First-principles data

With SG4, we obtain for W<sub>3</sub>SiGe<sub>5</sub> (space group C2) an E<sub>mix</sub> (ref. WSi<sub>2</sub> and WGe<sub>2</sub>, both P6222) of 14.51 meV per atom.